CuPdCo [P-3m1, no. 164], +0.75% biaxial strain in the (0001) plane by GGA-PBEsol → lattice constant a 2.630 Å, lattice constant c 12.47 Å, density 10.18 g/cm³, mean distance to the nearest neighbour 2.551 Å, shortest distance from Cu to its first shell of neighbours 2.498 Å, longest distance from Cu to its first shell of neighbours 2.633 Å
Ni2EuGe2 [I4/mmm, no. 139], -1% uniaxial strain along [110] by GGA-PBE → magnetic moment 1.38 μB/atom
ZrPb2GeO6 [Amm2, no. 38] by optB86b-vdW → hole mass (harmonic mean over directions) 0.539 m_e
SnGeSc2Sb2S8 [C222, no. 21], +4.5% biaxial strain in the (001) plane by GGA-PBEsol → volume 23.2 Å³/atom
2H-SiC, started as wurtzite by PET-OMAD-S (machine-learned potential) → energy relative to the R3m structure 3.69 meV/atom
TiZrBa2S6 [Pmm2, no. 25] by GGA-PBE → density 4.122 g/cm³, mean distance to the nearest neighbour 2.604 Å, lattice constant a 4.959 Å, lattice constant b 9.796 Å, lattice constant c 5.027 Å, mean distance from the S site to its first shell of neighbours 2.461 Å
WO2, sheet by GGA-PBE → ionization potential 6.34 eV
AuGaO2 [P4/mmm] by DFT-LDA → mean Fermi velocity 2.304 10⁵ m/s